DFT results

Compound; Space group; Functional; E_vac − E_VBM [eV]
(100)-oriented orthorhombic BaLa₂O₄ surface; Cmce, #64; r²SCAN; 4.53